CaMg2Bi2 [P-3m1], conduction-band electrons
functional: HSE06 + SOC
thermopower at 300 K for a doping level of 1e+18 cm⁻³: -478 uV/K
thermopower at 300 K for a doping level of 1e+19 cm⁻³: -288 uV/K
thermopower at 300 K for a doping level of 1e+20 cm⁻³: -128 uV/K
thermopower at 300 K for a doping level of 1e+21 cm⁻³: -36 uV/K

In7AlSb8 [F-43m], conduction-band electrons
functional: HSE06 + SOC
thermopower at 300 K for a doping level of 1e+18 cm⁻³: -96 uV/K
thermopower at 300 K for a doping level of 1e+19 cm⁻³: -33 uV/K

Li3BP2O8 [P-1], conduction-band electrons
functional: HSE06 + SOC
thermopower at 300 K for a doping level of 1e+18 cm⁻³: -431 uV/K
thermopower at 300 K for a doping level of 1e+19 cm⁻³: -238 uV/K
thermopower at 300 K for a doping level of 1e+20 cm⁻³: -83 uV/K

BeSnAsP [I212121], conduction-band electrons
functional: r²SCAN + SOC
remark: The undoped crystal's own electrons and holes change the coefficient by 10 μV/K or more up to 10¹⁸ per cm³ at 900 K, and the second set's often at heavier doping and lower temperature too. Those values hang on the gap, and on giving electrons and holes the same relaxation time. r2SCAN usually makes a gap too narrow. HSE06 gives these bands a gap of 1.33 eV
thermopower at 300 K for a doping level of 1e+18 cm⁻³: -448 uV/K
thermopower at 300 K for a doping level of 1e+19 cm⁻³: -255 uV/K
thermopower at 300 K for a doping level of 1e+20 cm⁻³: -96 uV/K
thermopower at 300 K for a doping level of 1e+21 cm⁻³: -43 uV/K

HgBeSe2 [I-42d], conduction-band electrons
functional: r²SCAN + SOC
thermopower at 300 K for a doping level of 1e+18 cm⁻³: -253 uV/K
thermopower at 300 K for a doping level of 1e+19 cm⁻³: -95 uV/K
thermopower at 300 K for a doping level of 1e+20 cm⁻³: -27 uV/K

AgBS2 [R3c], holes
functional: HSE06 + SOC
thermopower at 300 K for a doping level of 1e+18 cm⁻³: 614 uV/K
thermopower at 300 K for a doping level of 1e+19 cm⁻³: 416 uV/K
thermopower at 300 K for a doping level of 1e+20 cm⁻³: 219 uV/K
thermopower at 300 K for a doping level of 1e+21 cm⁻³: 58 uV/K

LuAsSe [Pnma], hole carriers
functional: r²SCAN + SOC
remark: The undoped crystal's own electrons and holes change the coefficient by 10 μV/K or more up to 10¹⁹ per cm³ at 300 K, up to 10²⁰ at 600 K and up to 10²⁰ at 900 K, and the second set's often at heavier doping and lower temperature too. Those values, of which some even have their sign reversed, hang on the gap, and on giving electrons and holes the same relaxation time. r2SCAN usually makes a gap too narrow
thermopower at 300 K for a doping level of 1e+18 cm⁻³: -19 uV/K
thermopower at 300 K for a doping level of 1e+19 cm⁻³: 94 uV/K
thermopower at 300 K for a doping level of 1e+20 cm⁻³: 63 uV/K
thermopower at 300 K for a doping level of 1e+21 cm⁻³: 42 uV/K

scheelite-type NaTcO4 [I41/a], electrons
functional: r²SCAN + SOC
thermopower at 300 K for a doping level of 1e+18 cm⁻³: -629 uV/K
thermopower at 300 K for a doping level of 1e+19 cm⁻³: -431 uV/K
thermopower at 300 K for a doping level of 1e+20 cm⁻³: -238 uV/K
thermopower at 300 K for a doping level of 1e+21 cm⁻³: -78 uV/K